Simulation summary

HfVS3Se (P3m1)
functional: DFT (LDA)
formation energy per atom: -1.3 eV atom⁻¹

Ba3Si2 (P43212)
functional: DFT-PBEsol
remark: doubtful: it includes the strain energy of another functional's geometry
formation energy per atom: -0.4 eV atom⁻¹

YBi2Pb (P4/mmm)
functional: WC
formation energy per atom: -0.4 eV atom⁻¹

MoZr4N5 (Immm)
functional: DFT-r2SCAN
formation energy per atom: -1.6 eV atom⁻¹

YSc2N3 (P21/m)
functional: SCAN
remark: doubtful: it includes the strain energy of another functional's geometry
formation energy per atom: -2.1 eV atom⁻¹

Ca2FeTaO6 (P4/mmm)
functional: DFT-PBE
remark: doubtful: it includes the strain energy of another functional's geometry
formation energy per atom: -2.5 eV atom⁻¹

WAs (P63mc)
functional: SCAN
remark: doubtful: it includes the strain energy of another functional's geometry
formation energy per atom: 0.5 eV atom⁻¹

CdSiSb2 (P4/mmm)
functional: DFT-PBEsol
formation energy per atom: 0.3 eV atom⁻¹